DFT results

LDA run on CsRbSb2STe3 (space group P1, no. 1) (remark: doubtful: it includes the strain energy of another functional's geometry) finished: excess enthalpy over a mechanical mixture of P1 Rb2Sb2STe3 and P1 Cs2Sb2STe3 = -1.301 meV atom⁻¹